Simulation summary

An O atom (bonded to 2 In, 1 Ga and 1 Zn at 2.12 to 2.20 Å) in amorphous oxide with a metal composition of In:Ga:Zn = 4:1:1 (quenched sample no. 2, free of defects) was studied in LAK on r2SCAN geometries (remark: such values missed their lab check; a learned potential made the glass; the sign means little, as η is near 1), where its C_Q(¹⁷O) equals -1.53 MHz.